DFT results

Ga₂Sc₅Si in #69, neutral native gallium interstitial (Gaᵢ), 32-atom simulation cell by r2SCAN+SOC → electronic density of states near the Fermi level (within about 0.4 eV) 0.845 states/eV per atom
ZnRh₄Hf₂Sc in #166, aluminum incorporated on the zinc sublattice (Al_Zn), 1 out of 4 by HSE06 → electronic density of states near the Fermi level (within about 0.4 eV) 0.450 states/eV per atom
Au₂YMg in #225, indium incorporated on the gold sublattice (In_Au), 1 out of 16 by r2SCAN+rVV10 → electronic density of states near the Fermi level (within about 0.4 eV) 0.478 states/eV per atom
Al₆Ga₂Ru in #157, neutral gallium on the aluminum site (Ga_Al) (13-fold site), 27-atom simulation cell by vdW-DF-cx → electronic density of states near the Fermi level (within about 0.4 eV) 0.284 states/eV per atom
Fe₂SrNAs in #63 by r2SCAN+rVV10 → electronic density of states near the Fermi level (within about 0.4 eV) 0.711 states/eV per atom
AuTi₄C₂As in #187, silver incorporated on the gold sublattice (Ag_Au), 1 out of 4 by HSE06 → electronic density of states near the Fermi level (within about 0.4 eV) 0.484 states/eV per atom
2Ha-tantalum diselenide by r²SCAN (remark: doubtful: a reported test of magnetic order or of stability may not show what is said of it) → electronic density of states near the Fermi level (within about 0.4 eV) 0.625 states/eV per atom
Sr₅Ge₃ in #140 by PBEsol (remark: doubtful: the average over energy may be far from the value at the Fermi level itself, and can even change the other way) → electronic density of states near the Fermi level (within about 0.4 eV) 0.559 states/eV per atom
Au₆Sr₂Ge₃ in #157, indium incorporated on the gold sublattice (In_Au) (3-fold site), 1 out of 18 by HSE12s → electronic density of states near the Fermi level (within about 0.4 eV) 0.339 states/eV per atom
Hf3Zr3CN3 in Cm, V substituting for Hf (next to 3 N), 1 in 9 by MS-B86bl → electronic density of states near the Fermi level (within about 0.4 eV) 0.478 states/eV per atom
W₂Ta₂SSe₇ in #6, indium incorporated on the tungsten sublattice (In_W) (next to 2 S and 4 Se), 1 out of 8 by SOGGA11 → electronic density of states near the Fermi level (within about 0.4 eV) 0.401 states/eV per atom
Pd₂V₅Ti in #115, molybdenum incorporated on the titanium sublattice (Mo_Ti), 1 out of 4 by HSE06 → electronic density of states near the Fermi level (within about 0.4 eV) 0.826 states/eV per atom